Within r2SCAN meta-GGA, Co2NiZnN (space group P4/mmm) is found to have a ρ × λ (worst axis) of 20.3 ×10⁻¹⁶ Ω m² and a spin polarization of the current of 25 %.
Within r2SCAN meta-GGA, TiRhSi2 (space group Pnma) is found to have a ρ × λ (worst axis) of 47.1 ×10⁻¹⁶ Ω m².
Within r2SCAN meta-GGA, Hf3AgN (space group Cmcm) is found to have a ρ × λ (worst axis) of 26.2 ×10⁻¹⁶ Ω m².
Within r2SCAN meta-GGA, LaCuSi (space group P-6m2) is found to have a ρ × λ (worst axis) of 40.7 ×10⁻¹⁶ Ω m².
Within r2SCAN meta-GGA, SrZrNbIr2 (space group I-4m2) is found to have a ρ × λ (worst axis) of 23.2 ×10⁻¹⁶ Ω m².
Within r2SCAN meta-GGA, Sr3In8Ge3 (space group Immm) is found to have a ρ × λ (worst axis) of 30.8 ×10⁻¹⁶ Ω m².
K3NaCd2F9 (space group P-3m1) was studied in r2SCAN meta-GGA, where its ρ × λ (worst axis) equals 270 ×10⁻¹⁶ Ω m² and its spin polarization of the current equals -100 %.
PdZn2 (space group C2/c) was studied in r2SCAN meta-GGA, where its ρ × λ (worst axis) equals 17.3 ×10⁻¹⁶ Ω m².
AgGaSn (space group Imm2) was studied in r2SCAN meta-GGA, where its ρ × λ (worst axis) equals 17.8 ×10⁻¹⁶ Ω m².
Within r2SCAN meta-GGA, Hf2Ti3Cu2 (space group R3m) is found to have a ρ × λ (worst axis) of 28.3 ×10⁻¹⁶ Ω m².
Y2Rh2Ag (space group P4/mbm) was studied in r2SCAN meta-GGA, where its ρ × λ (worst axis) equals 18.2 ×10⁻¹⁶ Ω m².
Within r2SCAN meta-GGA, TiPdIn2 (space group Cmcm) is found to have a ρ × λ (worst axis) of 71.4 ×10⁻¹⁶ Ω m².